DFT results

bare Si0.5Ge0.5(100), with buckled dimers (p(2×2)), surface Si atom (bonded to 2 Si and Ge, and to S of the adsorbate; 0.7 Å below the adsorbate-free surface's top heavy atom) beside intact adsorbed EtSH, coverage 0.82 per nm² by PBEsol ΔSCF on r²SCAN+rVV10 geometries (remark: its lab check passed, but had no case like this; one random arrangement of the alloy) -> Si 2p3/2 BE (vs. E_vac of the adsorbate-free surface, one-point calibration to experiment) 104.74 eV, binding energy offset of the silicon 2p3/2 photoemission peak from the substrate's own peak 0.45 eV
amorphous indium-gallium oxide (3:1 In:Ga), O atom (bonded to 2 In and 1 Ga; 3.25 Å from the defect) at interstitial H (charge -1; as a hydroxyl; nearest metals Ga at 2.3 Å, In at 2.4 Å, Ga at 2.6 Å, In at 2.6 Å and In at 3.4 Å) by r²SCAN (remark: not checked against measurements; a learned potential made the glass; it may ionize in a larger cell; metals trap two of the electrons, and in HSE06 such forms are almost never as stable as charge +1; without the cell's charged background, about 0.2 eV higher per unit of positive charge; with the core hole its sign may differ) -> initial-state ΔBE(O 1s) vs. the O mean in the defect-free film 0.03 eV, initial-state O 1s core-level shift (CLS) from the same atom's binding energy in the pristine structure 0.02 eV
polar orthorhombic (Pca21) ZrO₂ with Zn on 3.12% of the cation sites and W on 3.12% of the cation sites, unstressed, a single quasi-random Zr₃₀ZnWO₆₄ supercell, uniform P reversal in which polar and spacer layers trade places by GGA-PBEsol (remark: the same calculation in r2SCAN+rVV10 missed its lab check; another path to the same state is lower; real films switch at far lower fields) -> homogeneous-switching coercive field from the path's steepest slope, forward 10.8 MV/cm, intrinsic coercive field for backward switching, from the steepest slope of the energy path 12.3 MV/cm
diamond cubic Si (space group Fd-3m), Au on Si's site next to interstitial Li, in its lowest form at each charge by r²SCAN (remark: the spin is unsure) -> Ω_rel at q = 0 8.9 Å^3, dE_f/dε for biaxial strain in the (001) plane, tension positive, q = 0 -68 meV/%, strain derivative of the defect formation energy for uniaxial stress along [110] (tensile strain positive), charge state 0, minimum over defect orientations -60 meV/%, dE_f/dε for uniaxial stress ∥ [110] (ε > 0 in tension, q = 0, max. over orientations) -3 meV/%